Relaxed structures from a DFT study of an As vacancy near the interface of Al2O3 on As-terminated In0.5Ga0.5As(001)

They can include metastable forms and reference structures, such as a clean host or a free molecule. Learned potentials proposed many of the starting structures, and made any amorphous part.

A periodic cell (Al58As55Ga24H4In24O81, charge +3), relaxed in r2SCAN:
246
Lattice="11.849 0 0 0 11.7451 0 -0.5169 -0.4714 31.2563" pbc="T T T"
As 0.845 0.724 0.239
As 7.999 2.122 0.191
As 4.173 4.773 0.252
As 8.103 7.835 0.264
H 5.281 5.805 0.396
As 10.67 4.965 0.483
As 0.716 6.612 0.592
As 9.604 9.786 0.629
As 3.406 9.38 0.68
In 11.802 2.817 1.546
In 5.759 8.809 1.566
Ga 2.612 11.524 1.618
Ga 8.534 0.084 1.749
In 5.748 2.986 1.679
Ga 8.993 6.046 1.901
In 11.686 8.724 1.917
Ga 2.654 5.792 1.951
As 4.088 1.381 2.999
As 10.079 1.478 3.114
As 7.387 4.489 3.112
As 4.193 7.276 3.219
As 7.24 10.263 3.197
As 1.414 4.178 3.295
As 1.385 10.224 3.352
As 10.121 7.404 3.54
In 5.639 0.006 4.622
Ga 8.686 2.92 4.575
In 11.569 -0.021 4.681
Ga 2.842 2.807 4.669
In 11.714 5.728 4.748
In 5.719 5.788 4.695
Ga 2.804 8.723 4.693
Ga 8.625 8.862 4.77
As 1.41 1.399 6.132
As 7.297 1.458 6.07
As 10.011 4.334 6.149
As 4.118 10.253 6.148
As 4.146 4.299 6.165
As 1.434 7.272 6.165
As 7.268 7.327 6.159
As 9.995 10.304 6.21
Ga 2.753 -0.048 7.602
Ga 8.627 0.033 7.605
In 5.742 2.868 7.623
In 11.657 2.885 7.578
Ga 2.778 5.801 7.589
Ga 8.66 5.859 7.571
In 5.703 8.8 7.633
In 11.639 8.77 7.563
As 10.021 7.328 9.046
As 4.125 1.413 9.101
As 10.02 1.466 9.065
As 1.395 4.366 9.062
As 7.297 4.405 9.064
As 4.105 7.29 9.068
As 1.364 10.258 9.054
As 7.286 10.297 9.105
In 11.634 0.008 10.501
Ga 2.765 2.913 10.509
Ga 8.67 2.955 10.489
In 5.677 5.828 10.543
In 11.601 5.828 10.471
Ga 2.707 8.757 10.459
Ga 8.674 8.818 10.505
In 5.709 -0.012 10.622
As 1.333 7.312 11.93
As 7.365 1.519 12.029
As 1.305 1.556 11.99
As 10.018 4.389 11.989
As 7.291 7.343 11.963
As 4.02 10.207 11.988
As 10.07 10.286 12.001
As 4.104 4.342 12.051
Ga 2.669 0.04 13.311
Ga 8.844 0.125 13.437
Ga 2.655 5.849 13.371
Ga 8.617 5.838 13.379
In -0.221 8.764 13.423
In 5.671 8.772 13.422
In 5.763 2.928 13.546
In 11.591 3.015 13.544
As 7.254 10.496 14.717
As 4.047 1.354 14.819
As 4.069 7.208 14.834
As 9.952 7.306 14.886
As 1.417 10.211 14.945
As 7.356 4.479 15.02
As 1.283 4.593 15.02
As 10.253 1.427 15.152
Ga 8.275 8.721 15.906
Ga 2.659 2.882 16.171
Ga 3.034 8.845 16.309
In 5.582 -0.091 16.384
Ga 8.777 2.986 16.389
In 5.502 5.74 16.434
In 11.523 6.081 16.596
In 0.729 1.01 16.738
As 11.541 10.287 16.822
As 6.562 7.965 17.523
As 4.536 3.567 17.579
As 0.96 8.271 17.582
H 8.442 0.342 17.677
As 7.357 1.41 17.676
As 4.778 9.637 17.912
As 10.092 4.513 18.18
H 1.022 8.279 19.097
Al 3.098 3.919 19.363
O 0.103 1.933 19.759
Al -0.093 3.748 19.819
O 1.499 4.613 19.758
O 6.938 5.795 19.789
O 9.78 11.255 19.75
Al 8.697 5.53 19.93
Al 7 7.723 19.929
Al 7.46 1.663 20.099
O 2.9 2.314 20.223
O 7.037 9.486 20.226
Al 10.455 0.987 20.284
O 9.126 2.242 20.299
O 4.594 0.212 20.372
O 8.855 7.325 20.354
Al 8.431 10.564 20.544
O 3.884 5.041 20.595
O 6.101 2.663 20.732
Al 5.718 10.697 20.651
Al 1.473 1.328 20.769
Al 4.517 1.826 20.793
O 7.222 0.073 20.88
Al 5.543 5.626 20.863
O 0.969 -0.268 21.135
Al 2.197 5.739 21.082
O 5.522 7.394 21.096
O 2.689 7.433 21.415
O 8.865 4.686 21.505
O 11.261 3.795 21.562
O 0.432 6.331 21.573
Al 9.815 8.051 21.679
O 11.484 8.755 21.861
O 9.104 9.678 21.939
O 10.519 1.187 22.047
Al 9.501 2.959 21.975
Al 4.213 8.21 22.025
O 4.805 9.926 22.047
Al 0.545 10.305 22.297
O 1.41 2.122 22.4
O 6.347 4.985 22.355
Al 1.119 7.803 22.351
O 4.352 2.588 22.501
Al 6.242 3.176 22.486
O 1.989 4.709 22.59
Al 0.174 4.984 22.643
O 7.889 2.385 22.667
Al 8.053 5.553 22.8
Al 2.727 3.177 22.914
O 9.117 7.005 22.996
O 1.885 9.395 22.977
Al -0.224 1.934 23.141
Al 9.617 10.326 23.466
Al 4.801 10.893 23.609
O 5.946 0.677 23.724
O 10.308 2.977 23.747
O 4.064 7.661 23.732
O 11.295 10.753 23.711
Al 7.588 1.276 24.006
O 8.494 -0.24 24.089
O 1.201 7.326 24.066
O 3.591 0.468 24.214
O 6.077 3.161 24.297
O 8.374 4.71 24.336
O -0.376 5.185 24.341
O 6.099 9.902 24.42
Al 4.721 1.852 24.48
O 6.95 6.692 24.549
O 0.487 1.333 24.643
Al 2.529 8.577 24.551
O 8.936 9.128 24.635
O 2.977 3.159 24.712
Al 8.662 7.371 24.728
Al 5.22 7.046 24.894
O 3.75 9.906 24.861
Al 10.01 4.267 24.952
Al 6.646 4.744 25.047
Al 7.653 10.252 25.065
Al -0.021 -0.236 25.236
O 4.914 5.339 25.261
Al 0.711 6.231 25.354
Al 1.613 2.26 25.62
Al 3.064 -0.383 25.749
O 7.93 1.622 25.764
O 1.36 10.664 25.846
Al 3.468 4.541 25.894
O 2.292 5.773 25.998
O 9.595 6.75 26.01
Al 5.274 9.725 26.046
O 4.946 1.972 26.28
O 2.207 8.354 26.304
O 10.523 0.222 26.366
O 5.203 7.989 26.379
O 2.526 1.124 26.543
O 0.81 3.432 26.513
O 9.84 3.466 26.509
Al 9.518 1.701 26.632
Al 6.585 2.38 26.693
O 6.825 4.149 26.697
O 7.063 10.05 26.666
O 4.452 11.015 26.927
O 0.219 6.781 26.956
O 11.102 9.269 27.191
Al 1.104 9.487 27.303
Al 10.443 7.57 27.35
O 3.453 3.78 27.515
Al 2.058 6.917 27.539
Al 3.557 1.975 27.714
Al 10.701 10.884 27.875
Al 5.144 7.561 28.128
Al 1.057 3.57 28.217
O 6.935 1.966 28.338
Al 6.742 4.855 28.323
O 3.78 6.457 28.266
O 8.601 8.345 28.259
Al 7.777 9.893 28.281
O 0.528 11.097 28.332
O 9.403 1.894 28.399
Al 9.678 3.684 28.37
O 6.578 6.591 28.472
O 9.088 11.095 28.536
O 1.755 8.431 28.657
Al 4.805 11.123 28.712
O 1.92 2.093 28.805
O 8.433 4.878 28.804
O 1.627 5.254 28.786
O 11.311 4.033 28.873
O 10.344 6.692 28.93
O 4.684 9.107 28.853
O 4.557 1.251 28.981
Al 3.596 4.844 29.037
O 6.627 11.056 29.044
Al 8.015 0.744 29.161
O 5.434 4.043 29.179
Al 8.468 6.797 29.177
O 3.008 11.014 29.236
Al 1.567 0.39 29.415
Al -0.133 5.681 29.506
Al 3.015 9.255 29.622
Al 5.78 2.325 29.685
H 9.531 9.524 30.459

A periodic cell (Al58As55Ga24H4In24O81, charge +2, net moment 1 μB), relaxed in r2SCAN:
246
Lattice="11.849 0 0 0 11.7451 0 -0.5169 -0.4714 31.2563" pbc="T T T"
As 0.859 0.734 0.247
As 7.996 2.129 0.169
As 4.183 4.786 0.251
As 8.117 7.851 0.263
H 5.292 5.821 0.368
As 10.718 5.008 0.484
As 0.762 6.662 0.596
As 9.625 9.801 0.622
As 3.425 9.395 0.677
In -0.018 2.842 1.543
In 5.78 8.829 1.569
Ga 2.639 11.542 1.619
Ga 8.556 0.103 1.744
In 5.771 3.006 1.68
Ga 9.019 6.071 1.896
In 11.707 8.755 1.933
Ga 2.686 5.816 1.96
As 4.118 1.396 3
As 10.106 1.501 3.104
As 7.42 4.508 3.107
As 4.228 7.298 3.224
As 7.27 10.281 3.196
As 1.444 4.197 3.295
As 1.421 10.25 3.359
As 10.148 7.417 3.541
In 5.674 0.026 4.63
Ga 8.72 2.94 4.58
In 11.608 0.014 4.683
Ga 2.874 2.824 4.674
In 5.76 5.812 4.702
Ga 2.839 8.746 4.705
In 11.747 5.747 4.758
Ga 8.661 8.882 4.778
As 1.441 1.427 6.146
As 7.339 1.476 6.07
As 4.185 4.314 6.158
As 10.048 4.35 6.157
As 1.47 7.289 6.167
As 7.308 7.346 6.169
As 4.158 10.272 6.157
As 10.052 10.318 6.2
Ga 2.787 -0.029 7.616
Ga 8.689 0.046 7.596
In 5.783 2.889 7.627
In 11.696 2.917 7.611
Ga 2.818 5.814 7.592
Ga 8.701 5.878 7.59
In 11.685 8.788 7.584
In 5.745 8.82 7.654
As 4.162 1.44 9.095
As 10.067 1.471 9.074
As 1.431 4.409 9.086
As 7.337 4.418 9.072
As 4.146 7.292 9.064
As 10.065 7.346 9.062
As 1.419 10.263 9.073
As 7.367 10.311 9.086
In -0.167 0.012 10.524
Ga 2.798 2.933 10.524
Ga 8.715 2.965 10.499
In 11.658 5.887 10.526
Ga 2.778 8.76 10.488
Ga 8.728 8.837 10.538
In 5.789 0.013 10.572
In 5.719 5.847 10.559
As 4.206 10.176 11.924
As 1.403 1.517 11.989
As 7.373 1.549 12.024
As 10.064 4.398 11.985
As 1.365 7.385 12.004
As 7.329 7.352 11.978
As 10.115 10.304 12.033
As 4.135 4.374 12.063
Ga 2.84 -0.048 13.232
Ga 8.802 0.118 13.435
Ga 2.681 5.866 13.41
Ga 8.668 5.86 13.387
In -0.203 2.987 13.501
In 5.763 8.77 13.518
In 5.785 2.961 13.571
In -0.155 8.872 13.562
As 4.111 1.324 14.791
As 7.404 10.407 14.816
As 4.032 7.278 14.891
As 9.993 7.304 14.874
As 1.56 10.423 14.893
As 1.345 4.493 15.014
As 7.36 4.531 15.029
As 10.181 1.474 15.08
Ga 2.596 2.683 16.206
Ga 8.739 8.93 16.24
In 5.646 -0.127 16.338
Ga 2.951 8.956 16.336
In 0.571 0.666 16.405
Ga 8.759 3.022 16.393
In 5.493 5.79 16.46
In 11.537 5.963 16.493
As 10.921 9.996 17.351
As 6.647 7.997 17.514
As 0.788 8.201 17.507
As 4.495 3.556 17.55
H 8.458 0.389 17.682
As 7.346 1.432 17.66
As 4.817 9.651 17.931
As 10.082 4.502 18.169
H 0.936 8.095 19.013
Al 3.073 3.911 19.342
O 0.076 1.921 19.777
Al -0.114 3.728 19.811
O 1.473 4.604 19.755
O 6.917 5.764 19.786
O 9.728 11.258 19.794
Al 8.678 5.517 19.909
Al 6.967 7.708 19.908
Al 7.433 1.657 20.075
O 2.873 2.322 20.231
Al 10.431 0.985 20.293
O 9.097 2.232 20.304
O 7.004 9.458 20.267
O 4.516 0.206 20.415
O 8.83 7.302 20.356
O 3.858 5.026 20.591
Al 8.372 10.555 20.565
Al 5.644 10.666 20.582
O 6.081 2.658 20.732
O 7.153 0.067 20.837
Al 1.458 1.314 20.758
Al 4.492 1.831 20.785
Al 5.521 5.603 20.853
O 0.937 -0.279 21.128
Al 2.172 5.726 21.07
O 5.492 7.366 21.092
O 2.659 7.422 21.409
O 8.854 4.671 21.491
O 11.247 3.774 21.569
O 0.403 6.322 21.566
Al 9.782 8.042 21.668
O 11.454 8.745 21.856
O 9.072 9.666 21.949
Al 9.475 2.946 21.973
Al 4.19 8.19 22.012
O 4.764 9.905 22.029
O 10.488 1.182 22.058
Al 1.091 7.794 22.34
Al 0.513 10.294 22.287
O 1.396 2.105 22.397
O 6.332 4.975 22.357
O 4.337 2.588 22.506
Al 6.224 3.166 22.484
O 1.964 4.704 22.587
Al 0.151 4.978 22.636
O 7.868 2.376 22.673
Al 8.041 5.539 22.774
Al 2.706 3.171 22.898
O 9.089 6.996 22.994
O 1.851 9.387 22.972
Al -0.243 1.947 23.126
Al 9.595 10.307 23.47
Al 4.774 10.883 23.58
O 5.925 0.667 23.723
O 10.281 2.976 23.749
O 4.033 7.653 23.726
O 11.27 10.739 23.71
Al 7.567 1.26 24
O 8.469 -0.258 24.09
O 1.177 7.317 24.058
O 3.568 0.464 24.2
O 6.058 3.156 24.3
O 8.351 4.718 24.326
O -0.398 5.182 24.336
O 6.068 9.889 24.405
Al 4.699 1.846 24.465
Al 2.502 8.57 24.537
O 0.459 1.335 24.633
O 6.919 6.691 24.571
O 8.91 9.111 24.641
O 2.948 3.157 24.703
Al 8.635 7.352 24.726
O 3.72 9.902 24.849
Al 9.985 4.27 24.943
Al 5.187 7.041 24.891
Al 6.621 4.75 25.032
Al 7.621 10.232 25.053
Al -0.043 -0.235 25.221
O 4.884 5.333 25.252
Al 0.69 6.226 25.346
Al 1.588 2.258 25.607
Al 3.04 -0.384 25.734
O 7.909 1.618 25.754
O 1.335 10.667 25.844
Al 3.44 4.533 25.883
O 2.269 5.77 25.997
O 9.574 6.736 26.009
Al 5.24 9.719 26.029
O 4.92 1.97 26.27
O 2.179 8.353 26.294
O 10.502 0.219 26.355
O 5.164 7.986 26.374
O 2.502 1.123 26.531
O 0.786 3.428 26.505
O 9.814 3.466 26.499
Al 9.498 1.698 26.615
Al 6.562 2.385 26.671
O 6.805 4.154 26.686
O 7.03 10.036 26.655
O 0.199 6.778 26.947
O 4.426 11.013 26.914
O 11.081 9.263 27.186
Al 10.426 7.56 27.345
Al 1.083 9.487 27.295
O 3.43 3.778 27.508
Al 2.03 6.916 27.532
Al 3.536 1.973 27.7
Al 10.677 10.88 27.862
Al 5.118 7.558 28.121
Al 1.032 3.566 28.208
O 6.911 1.964 28.317
Al 6.721 4.855 28.313
O 3.752 6.456 28.265
O 8.581 8.34 28.252
Al 7.752 9.887 28.266
O 0.5 11.096 28.331
O 9.381 1.889 28.384
Al 9.653 3.68 28.352
O 6.554 6.591 28.471
O 9.063 11.09 28.519
O 1.736 8.434 28.65
Al 4.783 11.121 28.697
O 1.899 2.089 28.795
O 8.411 4.874 28.801
O 1.602 5.24 28.792
O 4.665 9.107 28.844
O 11.284 4.02 28.863
O 10.327 6.686 28.929
O 4.536 1.248 28.97
Al 3.566 4.841 29.031
O 6.605 11.055 29.029
Al 7.992 0.742 29.141
O 5.414 4.039 29.165
Al 8.451 6.796 29.174
O 2.986 11.011 29.221
Al 1.548 0.388 29.405
Al -0.171 5.658 29.534
Al 2.998 9.255 29.615
Al 5.763 2.323 29.669
H 9.559 9.527 30.452

A periodic cell (Al58As55Ga24H4In24O81, charge +1), relaxed in r2SCAN:
246
Lattice="11.849 0 0 0 11.7451 0 -0.5169 -0.4714 31.2563" pbc="T T T"
As 0.911 0.748 0.221
As 7.941 2.069 0.222
As 4.147 4.751 0.224
As 8.105 7.776 0.258
As 10.637 4.887 0.439
H 5.251 5.781 0.404
As 0.667 6.542 0.511
As 3.443 9.373 0.647
As 9.582 9.739 0.645
In 11.797 2.786 1.56
In 5.774 8.759 1.565
Ga 2.631 11.5 1.61
In 5.718 2.983 1.686
Ga 8.504 0.039 1.759
Ga 2.617 5.761 1.913
Ga 8.993 5.995 1.888
In 11.684 8.661 1.885
As 4.083 1.36 3.026
As 10.063 1.435 3.123
As 7.37 4.462 3.134
As 4.163 7.243 3.21
As 7.223 10.222 3.229
As 1.397 4.163 3.308
As 1.374 10.184 3.327
As 10.118 7.357 3.535
Ga 8.672 2.884 4.593
In 11.56 -0.069 4.685
In 5.626 -0.023 4.652
Ga 2.826 2.786 4.692
In 5.689 5.766 4.711
Ga 2.783 8.695 4.698
In 11.696 5.698 4.78
Ga 8.625 8.816 4.787
As 7.288 1.425 6.105
As 1.382 1.37 6.151
As 4.125 4.277 6.205
As 9.992 4.3 6.181
As 1.414 7.249 6.192
As 7.249 7.294 6.186
As 4.092 10.223 6.172
As 10 10.254 6.237
Ga 2.717 -0.079 7.635
Ga 8.624 -0.015 7.633
In 11.642 2.858 7.623
Ga 2.749 5.785 7.637
Ga 8.635 5.823 7.615
In 11.624 8.723 7.634
In 5.733 2.845 7.665
In 5.685 8.777 7.669
As 4.089 1.391 9.12
As 10.01 1.422 9.101
As 1.344 4.37 9.123
As 7.287 4.374 9.127
As 4.079 7.275 9.111
As 9.984 7.286 9.115
As 1.354 10.216 9.118
As 7.284 10.261 9.14
Ga 2.74 2.908 10.54
In 11.585 -0.063 10.563
In 5.676 -0.049 10.627
Ga 8.671 2.905 10.55
In 5.662 5.831 10.594
In 11.536 5.798 10.597
Ga 2.713 8.737 10.561
Ga 8.638 8.775 10.598
As 1.321 1.483 11.988
As 7.285 1.503 12.04
As 1.282 7.309 12.028
As 4.08 4.342 12.081
As 9.964 4.319 12.126
As 7.235 7.316 12.069
As 4.108 10.153 12.057
As 10.016 10.251 12.094
Ga 2.735 0.001 13.309
Ga 2.661 5.851 13.437
Ga 8.633 0.041 13.482
Ga 8.517 5.794 13.522
In 11.623 2.88 13.58
In 5.791 3.001 13.591
In 11.612 8.777 13.583
In 5.701 8.749 13.656
As 4.138 1.359 14.819
As 9.902 7.228 14.92
As 1.449 10.409 14.93
As 3.969 7.207 14.966
As 7.308 10.4 14.98
As 9.969 1.501 15.108
As 1.315 4.441 15.081
As 7.144 4.556 15.254
Ga 2.705 2.757 16.185
Ga 8.606 8.787 16.344
Ga 2.831 8.911 16.347
In 11.267 11.325 16.301
In 11.437 5.864 16.544
In 5.553 -0.047 16.558
Ga 8.579 3.033 16.59
In 5.052 5.627 16.827
As 6.434 7.933 17.514
As 0.727 8.023 17.535
H 8.355 0.436 17.821
As 7.263 1.472 17.942
As 4.643 9.629 17.946
As 10.589 9.475 17.975
As 3.235 1.754 18.336
As 10.079 4.45 18.274
Al 3.272 4.195 18.828
H 1.027 7.76 18.994
O 1.617 4.562 19.598
O 9.641 -0.278 19.683
O 6.986 5.852 19.747
O 0.089 1.845 19.798
Al 0.031 3.66 19.814
Al 6.971 7.82 19.882
Al 8.729 5.68 19.96
Al 1.654 1.039 20.236
O 6.995 9.594 20.165
O 4.002 5.069 20.272
O 8.841 7.46 20.342
Al 10.477 1 20.438
O 4.568 0.326 20.508
Al 7.471 1.783 20.458
O 9.215 2.298 20.47
Al 8.384 10.649 20.496
O 6.001 2.822 20.689
Al 5.688 10.791 20.684
Al 5.586 5.681 20.79
Al 4.376 1.965 20.87
O 7.19 0.118 21.011
Al 2.301 5.667 20.952
O 5.533 7.447 21.052
O 1.057 11.397 21.076
O 2.59 2.129 21.287
O 2.734 7.38 21.319
O 11.279 3.703 21.539
O 8.838 4.927 21.585
O 0.547 6.121 21.607
Al 9.881 8.183 21.638
O -0.24 8.683 21.749
O 9.225 9.835 21.825
Al 9.442 3.292 21.953
Al 4.189 8.233 21.978
O 4.793 9.943 22.016
O 10.588 0.728 22.228
Al 1.164 7.655 22.309
Al 0.666 10.217 22.26
O 6.317 5.117 22.359
O 7.786 2.459 22.457
Al 6.188 3.338 22.453
O 2.331 4.737 22.46
O 4.512 2.68 22.617
Al 0.469 4.683 22.695
Al 2.749 3.092 22.811
Al 7.981 5.85 22.908
O 2.005 9.283 22.913
O 9.257 7.159 22.967
Al 9.764 10.805 23.191
Al 11.439 1.874 23.283
O 1.039 2.911 23.416
Al 4.811 10.932 23.555
O 10.07 2.94 23.666
O 4.133 7.658 23.694
O 11.436 10.56 23.727
O 5.936 0.692 23.775
O 8.513 0.019 23.954
Al 7.508 1.489 23.978
O 3.549 0.495 24.1
O 1.273 7.268 24.057
O 6.281 3.104 24.311
O -0.341 5.122 24.304
O 7.104 6.963 24.271
O 6.156 9.954 24.337
Al 4.691 1.895 24.432
O 8.378 4.816 24.358
Al 2.61 8.526 24.511
O 9.051 9.424 24.492
Al 8.805 7.699 24.618
O 3.211 3.187 24.677
O 0.235 1.19 24.769
Al 5.397 7.117 24.78
O 3.786 9.933 24.812
Al 10.019 4.27 24.881
Al 7.721 10.456 24.913
Al 6.746 4.631 25.106
O 5.121 5.399 25.241
Al 1.542 2.349 25.28
Al 0.802 6.111 25.298
Al -0.067 11.325 25.288
Al 3.051 -0.34 25.662
O 7.939 1.609 25.796
Al 3.614 4.552 25.811
O 2.433 5.787 25.936
O 9.603 6.953 25.934
O 1.403 10.643 25.893
Al 5.35 9.795 25.959
O 4.981 1.945 26.248
O 2.485 1.224 26.334
O 5.346 8.04 26.304
O 2.285 8.353 26.286
O 10.443 0.079 26.406
O 9.883 3.426 26.434
O 0.899 3.522 26.35
Al 9.545 1.641 26.602
O 7.14 10.221 26.555
Al 6.599 2.308 26.735
O 6.864 4.077 26.751
O 0.303 6.699 26.901
O 4.45 11.047 26.862
Al 10.585 7.543 27.242
O 11.176 9.239 27.207
Al 1.182 9.486 27.307
O 3.537 3.805 27.458
Al 2.162 6.914 27.458
Al 3.532 1.989 27.551
Al 10.695 10.829 27.924
Al 5.221 7.576 28.042
Al 1.097 3.585 28.059
O 3.856 6.469 28.221
Al 7.745 9.979 28.206
Al 9.713 3.683 28.29
O 8.466 8.423 28.324
O 9.414 1.903 28.369
O 6.939 1.986 28.401
Al 6.779 4.816 28.354
O 6.613 6.554 28.433
O 0.526 11.082 28.359
O 1.809 8.397 28.638
O 9.099 11.098 28.628
Al 4.793 11.161 28.631
O 1.906 2.091 28.68
O 1.693 5.249 28.714
O 11.353 4.07 28.752
O 8.489 4.886 28.766
O 10.364 6.736 28.835
O 4.726 9.109 28.791
O 4.505 1.282 28.889
Al 3.636 4.846 28.974
O 6.601 11.118 28.988
Al 8.465 6.833 29.093
Al 8.031 0.764 29.18
O 5.449 4.053 29.219
O 3.019 11 29.191
Al 1.591 0.409 29.355
Al -0.072 5.715 29.362
Al 3.077 9.239 29.581
Al 5.714 2.307 29.677
H 9.475 9.497 30.471

A periodic cell (Al58As55Ga24H4In24O81, charge +1), relaxed in r2SCAN:
246
Lattice="11.849 0 0 0 11.7451 0 -0.5169 -0.4714 31.2563" pbc="T T T"
As 7.974 2.107 0.185
As 4.164 4.75 0.227
As 0.891 0.711 0.254
As 8.117 7.799 0.268
H 5.275 5.774 0.41
As 10.637 4.889 0.479
As 0.67 6.548 0.584
As 3.448 9.354 0.644
As 9.615 9.751 0.636
In 11.807 2.777 1.576
In 5.781 8.765 1.574
Ga 2.64 11.473 1.629
In 5.744 2.946 1.686
Ga 8.541 0.039 1.759
Ga 2.644 5.746 1.939
Ga 8.996 5.986 1.912
In 11.685 8.665 1.934
As 4.109 1.322 3.017
As 10.089 1.42 3.127
As 7.388 4.436 3.128
As 4.201 7.221 3.211
As 7.262 10.207 3.218
As 1.431 4.131 3.31
As 1.408 10.16 3.35
As 10.129 7.336 3.554
Ga 8.696 2.858 4.599
In 5.663 -0.054 4.654
Ga 2.856 2.741 4.691
In 5.722 5.736 4.715
Ga 2.822 8.657 4.709
In 11.595 11.658 4.693
In 11.728 5.669 4.781
Ga 8.648 8.793 4.804
As 7.333 1.383 6.096
As 1.43 1.323 6.157
As 4.175 4.217 6.179
As 10.036 4.255 6.173
As 1.465 7.198 6.186
As 7.292 7.249 6.184
As 4.147 10.17 6.165
As 10.052 10.217 6.225
Ga 8.687 -0.056 7.622
In 11.679 2.808 7.627
Ga 2.804 5.71 7.617
Ga 8.687 5.775 7.615
In 11.682 8.684 7.623
Ga 2.775 11.601 7.635
In 5.772 2.789 7.659
In 5.729 8.717 7.676
As 4.159 1.309 9.11
As 10.065 1.36 9.104
As 1.423 4.288 9.098
As 7.334 4.312 9.103
As 4.145 7.175 9.088
As 10.062 7.228 9.089
As 1.427 10.143 9.114
As 7.366 10.196 9.098
Ga 2.783 2.793 10.536
Ga 8.707 2.849 10.538
Ga 2.788 8.627 10.542
In -0.167 -0.107 10.56
In 5.788 -0.119 10.6
In 5.713 5.734 10.602
In 11.65 5.752 10.557
Ga 8.726 8.726 10.566
As 1.411 1.386 12.024
As 10.074 4.256 12.03
As 1.381 7.216 12.036
As 7.333 7.236 12.009
As 4.236 10.033 11.972
As 7.357 1.427 12.05
As 4.132 4.214 12.063
As 10.107 10.188 12.056
Ga 2.871 -0.177 13.268
Ga 8.683 5.746 13.418
Ga 8.789 0.008 13.473
Ga 2.673 5.647 13.451
In -0.194 2.84 13.568
In 5.735 2.796 13.617
In 5.801 8.644 13.604
In -0.158 8.717 13.558
As 1.571 10.251 14.834
As 4.096 1.173 14.884
As 4.064 7.046 14.887
As 10.003 7.18 14.895
As 7.461 10.294 14.892
As 7.381 4.34 15.03
As 10.161 1.347 15.127
As 1.377 4.268 15.107
Ga 2.955 8.769 16.239
Ga 2.352 2.233 16.343
Ga 8.953 8.917 16.307
In 5.701 -0.232 16.427
In 0.29 0.105 16.521
Ga 8.733 2.875 16.491
In 5.635 5.672 16.48
In 11.565 5.82 16.48
As 6.691 7.934 17.455
As 0.853 8.011 17.467
As 4.308 3.396 17.601
As 4.75 9.468 17.826
H 8.393 0.342 17.878
As 7.319 1.408 17.878
As 10.897 9.679 17.879
As 10.012 4.51 18.225
H 1.198 7.737 18.919
Al 2.988 3.967 19.423
Al 4.644 1.916 19.642
O 9.604 -0.291 19.685
O 4.677 0.237 19.821
O 1.391 4.619 19.82
O 6.854 5.884 19.816
O 0.076 1.932 19.931
Al -0.189 3.733 19.863
Al 8.622 5.696 19.922
Al 6.905 7.83 19.867
O 6.941 9.599 20.148
O 2.945 2.338 20.258
Al 10.438 0.999 20.395
O 8.772 7.467 20.358
Al 7.474 1.768 20.459
O 9.208 2.308 20.493
O 3.797 5.164 20.547
Al 8.329 10.649 20.483
Al 5.65 10.814 20.58
O 5.939 2.721 20.653
Al 1.555 1.354 20.815
Al 5.45 5.752 20.872
O 7.138 0.119 21.018
Al 2.121 5.815 21.071
O 5.441 7.522 21.09
O 1.19 -0.269 21.181
O 2.613 7.502 21.404
O 8.748 4.922 21.542
O 11.144 3.845 21.621
O 0.36 6.39 21.583
Al 9.802 8.224 21.642
O -0.344 8.863 21.839
O 9.119 9.857 21.847
Al 9.342 3.299 21.992
Al 4.111 8.345 21.987
O 4.682 10.097 21.966
O 10.565 0.69 22.178
Al 0.616 10.364 22.333
O 1.316 2.182 22.427
O 7.714 2.473 22.434
Al 6.005 3.268 22.396
O 6.225 5.076 22.369
Al 1.063 7.853 22.364
O 1.935 4.771 22.574
Al 0.144 5.035 22.64
O 4.316 2.819 22.798
Al 7.915 5.811 22.865
Al 2.651 3.235 22.951
O 9.163 7.154 22.963
O 1.923 9.396 23.005
Al -0.327 1.863 23.116
Al 9.72 10.842 23.18
Al 4.767 10.983 23.569
O 5.887 0.734 23.721
O 10.125 2.888 23.661
O 4.057 7.722 23.694
O 11.387 10.714 23.788
O 8.467 0.039 23.965
Al 7.462 1.523 23.973
O 1.162 7.337 24.076
O 3.526 0.529 24.203
O 6.257 3.112 24.303
O 8.361 4.764 24.284
O 11.439 5.13 24.347
O 7.006 6.819 24.344
O 6.112 9.982 24.311
Al 4.668 1.916 24.412
O 9 9.403 24.467
Al 8.744 7.676 24.63
Al 2.543 8.596 24.552
O 0.378 1.394 24.677
O 2.794 3.271 24.768
Al 5.275 7.098 24.789
O 3.762 9.958 24.845
Al 9.957 4.224 24.884
Al 7.689 10.45 24.885
Al 6.668 4.72 25.015
O 4.952 5.375 25.196
Al -0.025 -0.22 25.274
Al 0.677 6.228 25.351
Al 1.521 2.319 25.648
Al 3.066 -0.324 25.739
O 7.893 1.66 25.787
Al 3.464 4.593 25.864
O 1.38 10.721 25.892
O 2.281 5.82 25.994
O 9.561 6.983 25.951
Al 5.336 9.8 25.954
O 4.888 2.093 26.229
O 5.28 8.043 26.294
O 2.215 8.4 26.305
O 10.508 0.255 26.392
O 2.488 1.182 26.543
O 9.808 3.489 26.469
O 7.125 10.179 26.527
Al 9.481 1.719 26.628
O 0.717 3.46 26.579
Al 6.544 2.424 26.68
O 6.816 4.196 26.686
O 0.197 6.813 26.947
O 4.493 11.082 26.871
O 11.121 9.332 27.222
Al 10.438 7.656 27.321
Al 1.119 9.546 27.315
O 3.435 3.854 27.507
Al 2.054 6.963 27.515
Al 3.527 2.051 27.684
Al 10.701 10.942 27.9
Al 5.157 7.615 28.046
O 3.791 6.513 28.223
Al 7.771 9.984 28.168
O 6.908 2.034 28.333
Al 1.036 3.627 28.254
Al 9.67 3.735 28.341
Al 6.742 4.903 28.306
O 8.552 8.428 28.252
O 9.382 1.952 28.394
O 6.575 6.639 28.438
O 0.526 11.162 28.356
O 9.083 11.155 28.544
Al 4.802 11.179 28.649
O 1.759 8.471 28.655
O 1.915 2.155 28.828
O 8.436 4.94 28.769
O 1.621 5.326 28.782
O 4.694 9.152 28.785
O 4.537 1.311 28.936
O 11.284 4.118 28.879
O 10.322 6.78 28.906
Al 3.602 4.908 29.017
O 6.616 11.118 28.96
Al 7.99 0.796 29.143
Al 8.441 6.871 29.142
O 5.43 4.107 29.17
O 3.022 11.048 29.205
Al 1.586 0.437 29.419
Al -0.142 5.774 29.464
Al 3.048 9.286 29.595
Al 5.749 2.378 29.678
H 9.536 9.493 30.465
